DFT results

Formula; Space group; Case; Functional; Result
AlB2N3; No. 119; -; HSE; theoretical band gap 4.66 eV
tetragonal MoO2; -; +1.2% shear strain between [110] and [001]; GGA-PBEsol; frequency of the lowest Γ-point optical mode (negative values denote imaginary frequencies) 145.6 1/cm
α-Li3BN2; -; at 15 GPa; HSE; frequency of the lowest Γ-point optical mode (negative values denote imaginary frequencies) 119.8 1/cm
Be3Zn3S5Se; P3m1; -; GGA-PBEsol; formation energy -0.87 eV atom⁻¹